DFT results

When Ca2YAg3Pb3 (P-6m2, #187) is calculated with PBEsol, the formation energy per atom is -0.41 eV/atom.

We ran r2SCAN+rVV10 on BiScBr6 (R-3, #148) and found that its effective hole mass mh* along the direction of largest mass is 3.16 m_0, its splitting between the top two valence bands at the VBM is 0.12 eV, its minimum interband spacing to the next-higher band over near-edge electron states is 0.30 eV, its minimum splitting between the top two valence bands near the VBM is 0.02 eV, its averaged effective mass of the heavier carrier type (electron or hole) is 2.33 m_0 and its ⟨m*⟩(heavier carrier)/⟨m*⟩(lighter carrier) is 3.12.